Simulation summary

hybrid DFT (HSE06) run on Pb4GeCSn2 (R3m) finished: density of states within about 0.4 eV of the Fermi level = 0.260 states/eV per atom, highest zone-centre vibration of the computed cell = 602.6 cm⁻¹
r²SCAN+rVV10 run on Rh2CuAl3 (Cmmm) finished: formation energy = -0.83 eV/atom
SG4 run on TiIrCoGe (I-4m2) finished: shear modulus (Hill average) = 76.69 GPa, Young's modulus (Hill average) = 207.7 GPa, elastic constant C11 = 291.5 GPa, elastic constant C12 = 233.1 GPa, elastic constant C13 = 180.3 GPa, elastic constant C33 = 363.2 GPa
MS2 run on ordered CsSnP0.5Sb0.5 (P3m1) finished: mean electron effective mass = 0.43 m_e
DFT (r2SCAN) run on C15 TaCr2 finished: lattice constant a = 6.894 Å, density = 11.55 g/cm³, mean distance to the nearest neighbour = 2.578 Å; vs experimental value: a = 6.961 Å (MgCu2 type (C15), low-temperature form, X-ray diffraction); TaCr2 (C14, P63/mmc): density = 11.2 g/cm³
PET-MAD-S 1.6 (machine-learned potential) run on MoRuAl (I4mm) finished: lowest optical phonon at the zone centre (negative if imaginary) = 205.1 cm⁻¹
DFT (LDA) run on CsRhSe2 (P-3m1) finished: theoretical smallest direct gap = 0.944 eV
DFT (r2SCAN) run on ordered Rb2Se0.5Te0.5 (R-3m) finished: volume = 47.7 Å³/atom
rVV10 run on ZrSn3Te8 (R-3m) finished: volume = 33.4 Å³/atom
hybrid DFT (HSE06) run on In2PbI6 (R3) finished: mean electron effective mass = 0.82 m_e
DFT (LDA) run on ordered Sn0.25Ge0.75Se (Pm) finished: bulk modulus = 40 GPa
rVV10 run on HfS2BrCl (P1) (remark: doubtful) finished: mean electron effective mass = 2.80 m_e
PET-OMat-S (machine-learned potential) run on PbMgZn2Se2Te2 (Cm) finished: shear modulus (Hill average) = 12.81 GPa, Young's modulus (Hill average) = 33.85 GPa, Poisson's ratio (Hill average) = 0.321, longitudinal speed of sound in a polycrystal = 2.913 km/s, transverse speed of sound in a polycrystal = 1.496 km/s, elastic Debye temperature = 164.1 K
hybrid DFT (HSE06) run on PtCuZn (I4mm) finished: density of states within about 0.2 eV of the Fermi level = 0.193 states/eV per atom, mean Fermi velocity = 11.47 10⁵ m/s
SevenNet-l3i5 (machine-learned potential) run on La2Ni3Ge (P-6m2) finished: bulk modulus = 92 GPa
N12 run on Sc3RuGa2Al3 (P-62m) finished: density of states within about 0.2 eV of the Fermi level = 0.550 states/eV per atom